Gd-Ru-Au-Cu compound GdRuAu2Cu8 (P6_3/mmc)
functional: PBE+U
magnetic moment: 0.6 μB per atom

NaNiAsO4 (R-3)
functional: PBE+U
magnetic moment: 0.0 μB per atom